Simulation summary

The C–vacancy pair moving on the O sublattice in wurtzite ZnO (P63mc, hexagonal) (path: the lowest for long-range travel, charge 0) was studied in r2SCAN meta-GGA (remark: a rival form or path lies close; not checked against measurements), where its migration energy E_m at ΔV/V_0 = -1.5% (hydrostatic) equals 1.901 eV, its migration energy E_m at ΔV/V_0 = +1.5% (hydrostatic) equals 1.776 eV, its hopping barrier for (001) biaxial strain of -2% equals 1.659 eV, its hopping barrier for (001) biaxial strain of +2% equals 1.974 eV, its lowest migration barrier over all orientations with uniaxial stress along [100] giving -1% strain equals 1.758 eV and its lowest migration barrier over all orientations with uniaxial stress along [100] giving +1% strain equals 1.799 eV.
Within r2SCAN meta-GGA, Ni interstitial migration in β-Ga2O3 (C2/m, monoclinic) (path: the lowest for long-range travel along one line, charge +2) (remark: a rival form or path lies close; the supercell may bias an open shell's anisotropy; not checked against measurements) is found to have a migration energy E_m at ΔV/V_0 = -1.5% (hydrostatic) of 0.469 eV, a migration energy E_m at ΔV/V_0 = +1.5% (hydrostatic) of 0.602 eV, a hopping barrier for (001) biaxial strain of -2% of 0.777 eV, a hopping barrier for (001) biaxial strain of +2% of 0.424 eV, an E_m under [100] uniaxial stress at -1% strain of 0.580 eV and an E_m under [100] uniaxial stress at +1% strain of 0.493 eV.
Within r2SCAN meta-GGA, Si interstitial migration in 2H-AlN (path: the lowest for long-range travel within one plane, charge +4) (remark: depends on the cell's size; a rival form or path lies close; not checked against measurements) is found to have a migration energy E_m at ΔV/V_0 = -1.5% (hydrostatic) of 3.039 eV, a migration energy E_m at ΔV/V_0 = +1.5% (hydrostatic) of 2.715 eV, a hopping barrier for (001) biaxial strain of -2% of 2.983 eV, a hopping barrier for (001) biaxial strain of +2% of 2.742 eV, a lowest migration barrier over all orientations with uniaxial stress along [100] giving -1% strain of 2.907 eV and a lowest migration barrier over all orientations with uniaxial stress along [100] giving +1% strain of 2.863 eV.
Within r2SCAN meta-GGA, the F–vacancy pair moving on the N sublattice in wurtzite GaN (path: the lowest for long-range travel within one plane, charge +3) (remark: the pair may not be bound; a rival form or path lies close; not checked against measurements) is found to have a migration energy E_m at ΔV/V_0 = -1.5% (hydrostatic) of 3.438 eV, a migration energy E_m at ΔV/V_0 = +1.5% (hydrostatic) of 3.266 eV, a hopping barrier for (001) biaxial strain of -2% of 3.512 eV, a hopping barrier for (001) biaxial strain of +2% of 3.131 eV, a lowest migration barrier over all orientations with uniaxial stress along [100] giving -1% strain of 3.380 eV and a lowest migration barrier over all orientations with uniaxial stress along [100] giving +1% strain of 3.313 eV.
Within r2SCAN meta-GGA, La migration by the interstitial mechanism in HfSiO4 (I41/amd) (path: the lowest for long-range travel along one line, charge +3) (remark: a rival form or path lies close; not checked against measurements) is found to have a migration energy E_m at ΔV/V_0 = -1.5% (hydrostatic) of 1.807 eV, a migration energy E_m at ΔV/V_0 = +1.5% (hydrostatic) of 1.614 eV, a hopping barrier for (001) biaxial strain of -2% of 2.605 eV, a hopping barrier for (001) biaxial strain of +2% of 0.610 eV, a lowest migration barrier over all orientations with uniaxial stress along [100] giving -1% strain of 1.851 eV and a lowest migration barrier over all orientations with uniaxial stress along [100] giving +1% strain of 1.383 eV.
The Si–vacancy pair moving on the W sublattice in bcc W (path: the lowest for long-range travel) was studied in DFT (PBEsol) (remark: this method missed its lab check), where its migration energy E_m at ΔV/V_0 = -1.5% (hydrostatic) equals 1.852 eV, its migration energy E_m at ΔV/V_0 = +1.5% (hydrostatic) equals 1.849 eV, its diffusion barrier with -2% equibiaxial strain applied in the (110) plane (most favourable orientation) equals 1.719 eV, its diffusion barrier with +2% equibiaxial strain applied in the (110) plane (most favourable orientation) equals 1.710 eV, its lowest migration barrier over all orientations with uniaxial stress along [100] giving -1% strain equals 1.838 eV and its lowest migration barrier over all orientations with uniaxial stress along [100] giving +1% strain equals 1.836 eV.
H interstitial migration in zinc blende BAs (path: the lowest for long-range travel, charge +1) was studied in r2SCAN meta-GGA (remark: not checked against measurements), where its migration energy E_m at ΔV/V_0 = -1.5% (hydrostatic) equals 0.717 eV, its migration energy E_m at ΔV/V_0 = +1.5% (hydrostatic) equals 0.813 eV, its diffusion barrier with -2% equibiaxial strain applied in the (001) plane (most favourable orientation) equals 0.659 eV, its diffusion barrier with +2% equibiaxial strain applied in the (001) plane (most favourable orientation) equals 0.861 eV, its lowest migration barrier over all orientations with uniaxial stress along [110] giving -1% strain equals 0.749 eV and its lowest migration barrier over all orientations with uniaxial stress along [110] giving +1% strain equals 0.811 eV.
P migration by the interstitial mechanism in MgO (Fm-3m) (path: the lowest for long-range travel, charge -1) was studied in r2SCAN meta-GGA (remark: not checked against measurements), where its migration energy E_m at ΔV/V_0 = -1.5% (hydrostatic) equals 1.348 eV, its migration energy E_m at ΔV/V_0 = +1.5% (hydrostatic) equals 1.259 eV, its diffusion barrier with -2% equibiaxial strain applied in the (001) plane (most favourable orientation) equals 1.089 eV, its diffusion barrier with +2% equibiaxial strain applied in the (001) plane (most favourable orientation) equals 0.990 eV, its lowest migration barrier over all orientations with uniaxial stress along [110] giving -1% strain equals 1.297 eV and its lowest migration barrier over all orientations with uniaxial stress along [110] giving +1% strain equals 1.151 eV.
Within DFT (PBEsol), the Ge–vacancy pair moving on the Mo sublattice in Mo (Im-3m, cubic) (path: the lowest for long-range travel) (remark: this method missed its lab check) is found to have a migration energy E_m at ΔV/V_0 = -1.5% (hydrostatic) of 1.446 eV, a migration energy E_m at ΔV/V_0 = +1.5% (hydrostatic) of 1.460 eV, a diffusion barrier with -2% equibiaxial strain applied in the (110) plane (most favourable orientation) of 1.335 eV, a diffusion barrier with +2% equibiaxial strain applied in the (110) plane (most favourable orientation) of 1.337 eV, a lowest migration barrier over all orientations with uniaxial stress along [100] giving -1% strain of 1.433 eV and a lowest migration barrier over all orientations with uniaxial stress along [100] giving +1% strain of 1.430 eV.
Ta interstitial migration in 4H-SiC (path: the lowest for long-range travel within one plane, charge 0) was studied in r2SCAN meta-GGA (remark: a rival form or path lies close; the supercell may bias an open shell's anisotropy; not checked against measurements), where its migration energy E_m at ΔV/V_0 = -1.5% (hydrostatic) equals 2.056 eV, its migration energy E_m at ΔV/V_0 = +1.5% (hydrostatic) equals 1.896 eV, its hopping barrier for (001) biaxial strain of -2% equals 2.210 eV, its hopping barrier for (001) biaxial strain of +2% equals 1.715 eV, its lowest migration barrier over all orientations with uniaxial stress along [100] giving -1% strain equals 2.021 eV and its lowest migration barrier over all orientations with uniaxial stress along [100] giving +1% strain equals 1.914 eV.
As migration by the vacancy mechanism in zinc-blende InP (F-43m) (path: the lowest for long-range travel, on P's site, paired with a vacancy of P, charge +1) was studied in r2SCAN meta-GGA (remark: a rival form or path lies close; this method missed its lab check), where its migration energy E_m at ΔV/V_0 = -1.5% (hydrostatic) equals 2.467 eV, its migration energy E_m at ΔV/V_0 = +1.5% (hydrostatic) equals 2.341 eV, its diffusion barrier with -2% equibiaxial strain applied in the (001) plane (most favourable orientation) equals 2.161 eV, its diffusion barrier with +2% equibiaxial strain applied in the (001) plane (most favourable orientation) equals 2.129 eV, its lowest migration barrier over all orientations with uniaxial stress along [110] giving -1% strain equals 2.392 eV and its lowest migration barrier over all orientations with uniaxial stress along [110] giving +1% strain equals 2.321 eV.
He interstitial migration in monoclinic ZrO2 (P21/c, monoclinic) (path: the lowest for long-range travel within one plane, charge 0) was studied in r2SCAN meta-GGA (remark: not checked against measurements), where its migration energy E_m at ΔV/V_0 = -1.5% (hydrostatic) equals 1.682 eV, its migration energy E_m at ΔV/V_0 = +1.5% (hydrostatic) equals 1.524 eV, its hopping barrier for (001) biaxial strain of -2% equals 1.730 eV, its hopping barrier for (001) biaxial strain of +2% equals 1.411 eV, its E_m under [100] uniaxial stress at -1% strain equals 1.659 eV and its E_m under [100] uniaxial stress at +1% strain equals 1.565 eV.
Zn interstitial migration in hexagonal La2O3 (P-3m1, trigonal) (path: the lowest for long-range travel within one plane, charge 0) was studied in r2SCAN meta-GGA (remark: not checked against measurements), where its migration energy E_m at ΔV/V_0 = -1.5% (hydrostatic) equals 1.267 eV, its migration energy E_m at ΔV/V_0 = +1.5% (hydrostatic) equals 0.765 eV, its hopping barrier for (001) biaxial strain of +2% equals 1.258 eV, its lowest migration barrier over all orientations with uniaxial stress along [100] giving -1% strain equals 0.905 eV and its lowest migration barrier over all orientations with uniaxial stress along [100] giving +1% strain equals 0.979 eV.
The Cu–vacancy pair moving on the Rh sublattice in fcc Rh (path: the lowest for long-range travel) was studied in DFT (PBEsol) (remark: a rival form or path lies close; this method missed its lab check), where its migration energy E_m at ΔV/V_0 = -1.5% (hydrostatic) equals 1.806 eV, its migration energy E_m at ΔV/V_0 = +1.5% (hydrostatic) equals 1.700 eV, its diffusion barrier with -2% equibiaxial strain applied in the (111) plane (most favourable orientation) equals 1.835 eV, its diffusion barrier with +2% equibiaxial strain applied in the (111) plane (most favourable orientation) equals 1.614 eV, its lowest migration barrier over all orientations with uniaxial stress along [100] giving -1% strain equals 1.715 eV and its lowest migration barrier over all orientations with uniaxial stress along [100] giving +1% strain equals 1.640 eV.
Within DFT (PBEsol), Mg migration by the vacancy mechanism in hcp Ru (P63/mmc) (path: the lowest for long-range travel, on Ru's site, paired with a vacancy of Ru) (remark: a rival form or path lies close; this method missed its lab check) is found to have a migration energy E_m at ΔV/V_0 = -1.5% (hydrostatic) of 2.440 eV, a migration energy E_m at ΔV/V_0 = +1.5% (hydrostatic) of 2.342 eV, a hopping barrier for (001) biaxial strain of -2% of 2.488 eV, a hopping barrier for (001) biaxial strain of +2% of 2.242 eV, a lowest migration barrier over all orientations with uniaxial stress along [100] giving -1% strain of 2.365 eV and a lowest migration barrier over all orientations with uniaxial stress along [100] giving +1% strain of 2.340 eV.
Within r2SCAN meta-GGA, H interstitial migration in zinc blende GaP (F-43m, cubic) (path: the lowest for long-range travel, charge +1) (remark: not checked against measurements) is found to have a migration energy E_m at ΔV/V_0 = -1.5% (hydrostatic) of 0.717 eV, a migration energy E_m at ΔV/V_0 = +1.5% (hydrostatic) of 0.821 eV, a diffusion barrier with +2% equibiaxial strain applied in the (001) plane (most favourable orientation) of 0.825 eV, a lowest migration barrier over all orientations with uniaxial stress along [110] giving -1% strain of 0.722 eV and a lowest migration barrier over all orientations with uniaxial stress along [110] giving +1% strain of 0.797 eV.
Within DFT (PBEsol), N interstitial migration in fcc Au (path: the lowest for long-range travel) (remark: this method missed its lab check) is found to have a migration energy E_m at ΔV/V_0 = -1.5% (hydrostatic) of 0.679 eV, a migration energy E_m at ΔV/V_0 = +1.5% (hydrostatic) of 0.682 eV, a diffusion barrier with -2% equibiaxial strain applied in the (111) plane (most favourable orientation) of 0.611 eV, a diffusion barrier with +2% equibiaxial strain applied in the (111) plane (most favourable orientation) of 0.602 eV, a lowest migration barrier over all orientations with uniaxial stress along [100] giving -1% strain of 0.681 eV and a lowest migration barrier over all orientations with uniaxial stress along [100] giving +1% strain of 0.681 eV.
Within r2SCAN meta-GGA, P interstitial migration in α-BeO (path: the lowest for long-range travel, charge -1) (remark: a rival form or path lies close; not checked against measurements) is found to have a migration energy E_m at ΔV/V_0 = -1.5% (hydrostatic) of 1.070 eV, a migration energy E_m at ΔV/V_0 = +1.5% (hydrostatic) of 1.032 eV, a hopping barrier for (001) biaxial strain of -2% of 1.142 eV, a hopping barrier for (001) biaxial strain of +2% of 0.886 eV, a lowest migration barrier over all orientations with uniaxial stress along [100] giving -1% strain of 1.079 eV and a lowest migration barrier over all orientations with uniaxial stress along [100] giving +1% strain of 1.055 eV.
Within r2SCAN meta-GGA, Ga interstitial migration in α-Al2O3 (path: the lowest for long-range travel, charge +3) (remark: a rival form or path lies close; not checked against measurements) is found to have a migration energy E_m at ΔV/V_0 = -1.5% (hydrostatic) of 2.999 eV, a migration energy E_m at ΔV/V_0 = +1.5% (hydrostatic) of 2.678 eV, a hopping barrier for (001) biaxial strain of -2% of 2.690 eV, a hopping barrier for (001) biaxial strain of +2% of 2.902 eV, a lowest migration barrier over all orientations with uniaxial stress along [100] giving -1% strain of 2.786 eV and a lowest migration barrier over all orientations with uniaxial stress along [100] giving +1% strain of 2.832 eV.
Na interstitial migration in sinoite (Si2N2O) (path: the lowest for long-range travel along one line, charge +1) was studied in r2SCAN meta-GGA (remark: not checked against measurements), where its migration energy E_m at ΔV/V_0 = -1.5% (hydrostatic) equals 0.573 eV, its migration energy E_m at ΔV/V_0 = +1.5% (hydrostatic) equals 0.471 eV, its hopping barrier for (001) biaxial strain of -2% equals 0.630 eV, its hopping barrier for (001) biaxial strain of +2% equals 0.432 eV, its E_m under [100] uniaxial stress at -1% strain equals 0.506 eV and its E_m under [100] uniaxial stress at +1% strain equals 0.539 eV.
O migration by the interstitial mechanism in Cu (Fm-3m) (path: the lowest for long-range travel) was studied in DFT (PBEsol) (remark: this method missed its lab check), where its migration energy E_m at ΔV/V_0 = -1.5% (hydrostatic) equals 0.617 eV, its migration energy E_m at ΔV/V_0 = +1.5% (hydrostatic) equals 0.564 eV, its diffusion barrier with -2% equibiaxial strain applied in the (111) plane (most favourable orientation) equals 0.541 eV, its diffusion barrier with +2% equibiaxial strain applied in the (111) plane (most favourable orientation) equals 0.363 eV, its lowest migration barrier over all orientations with uniaxial stress along [100] giving -1% strain equals 0.591 eV and its lowest migration barrier over all orientations with uniaxial stress along [100] giving +1% strain equals 0.585 eV.
Cu interstitial migration in o-HfO2 (Pca21, orthorhombic) (path: the lowest for long-range travel along one line, charge +1) was studied in r2SCAN meta-GGA (remark: not checked against measurements), where its migration energy E_m at ΔV/V_0 = -1.5% (hydrostatic) equals 1.175 eV, its migration energy E_m at ΔV/V_0 = +1.5% (hydrostatic) equals 1.044 eV, its hopping barrier for (001) biaxial strain of -2% equals 1.269 eV, its hopping barrier for (001) biaxial strain of +2% equals 0.922 eV, its E_m under [100] uniaxial stress at -1% strain equals 1.175 eV and its E_m under [100] uniaxial stress at +1% strain equals 1.045 eV.
Within DFT (PBEsol), N migration by the vacancy mechanism in rock-salt TiC (Fm-3m) (path: the lowest for long-range travel, on C's site, paired with a vacancy of C) (remark: a rival form or path lies close; not checked against measurements) is found to have a migration energy E_m at ΔV/V_0 = -1.5% (hydrostatic) of 4.074 eV, a migration energy E_m at ΔV/V_0 = +1.5% (hydrostatic) of 3.691 eV, a diffusion barrier with -2% equibiaxial strain applied in the (001) plane (most favourable orientation) of 4.120 eV, a diffusion barrier with +2% equibiaxial strain applied in the (001) plane (most favourable orientation) of 3.284 eV, a lowest migration barrier over all orientations with uniaxial stress along [100] giving -1% strain of 3.859 eV and a lowest migration barrier over all orientations with uniaxial stress along [100] giving +1% strain of 3.754 eV.
The Sn–vacancy pair moving on the Ga sublattice in zinc blende GaAs (F-43m, cubic) (path: the lowest for long-range travel, charge -2) was studied in r2SCAN meta-GGA (remark: a rival form or path lies close; this method missed its lab check), where its migration energy E_m at ΔV/V_0 = -1.5% (hydrostatic) equals 2.176 eV, its migration energy E_m at ΔV/V_0 = +1.5% (hydrostatic) equals 2.146 eV, its diffusion barrier with -2% equibiaxial strain applied in the (001) plane (most favourable orientation) equals 2.023 eV, its diffusion barrier with +2% equibiaxial strain applied in the (001) plane (most favourable orientation) equals 1.982 eV, its lowest migration barrier over all orientations with uniaxial stress along [110] giving -1% strain equals 2.112 eV and its lowest migration barrier over all orientations with uniaxial stress along [110] giving +1% strain equals 2.128 eV.